Calculations on monoclinic TaRhPt<sub>4</sub> [C2/m, monoclinic] with r2SCAN yield a C<sub>44</sub> of 107 GPa, a C<sub>55</sub> of 96.3 GPa, a C<sub>66</sub> of 110 GPa, a C<sub>15</sub> of 27.4 GPa, a C<sub>25</sub> of -36.9 GPa and a C<sub>35</sub> of 0.9 GPa.

With r2SCAN, we obtain for NbCu3 [Pmmn] a C<sub>44</sub> of 82.7 GPa, a C<sub>55</sub> of 33.3 GPa and a C<sub>66</sub> of 85.4 GPa.

With r2SCAN, we obtain for monoclinic SrPb<sub>2</sub>Br<sub>6</sub>·5H<sub>2</sub>O [C2/c, monoclinic] a C<sub>11</sub> of 34.7 GPa, a C<sub>12</sub> of 13.2 GPa, a C<sub>13</sub> of 12.5 GPa, a C<sub>22</sub> of 35.2 GPa, a C<sub>23</sub> of 16.0 GPa and a C<sub>33</sub> of 47.8 GPa.

Calculations on cubic TaRuIrZn [F-43m, cubic] with r2SCAN yield a C<sub>11</sub> of 399 GPa, a C<sub>12</sub> of 199 GPa and a C<sub>44</sub> of 148 GPa.

With r2SCAN+rVV10, we obtain for orthorhombic InSn<sub>2</sub>Bi [Pmmn, orthorhombic] a C<sub>44</sub> of 24.6 GPa, a C<sub>55</sub> of 13.3 GPa and a C<sub>66</sub> of 22.6 GPa.

With r2SCAN+rVV10, we obtain for monoclinic C<sub>3</sub>H<sub>5</sub>ClN<sub>2</sub>O [P2<sub>1</sub>/c, monoclinic] a C<sub>11</sub> of 20.5 GPa, a C<sub>12</sub> of 12.1 GPa, a C<sub>13</sub> of 17.8 GPa, a C<sub>22</sub> of 24.6 GPa, a C<sub>23</sub> of 15.5 GPa and a C<sub>33</sub> of 30.1 GPa.

With r2SCAN, we obtain for orthorhombic Sc<sub>3</sub>ZrSi<sub>8</sub> [Pmm2, orthorhombic] a C<sub>44</sub> of 90.9 GPa, a C<sub>55</sub> of 101 GPa and a C<sub>66</sub> of 116 GPa.

Calculations on HfRhIrIn [I-4m2] with r2SCAN yield a C<sub>11</sub> of 297 GPa, a C<sub>12</sub> of 146 GPa, a C<sub>13</sub> of 164 GPa, a C<sub>33</sub> of 306 GPa, a C<sub>44</sub> of 109 GPa and a C<sub>66</sub> of 128 GPa.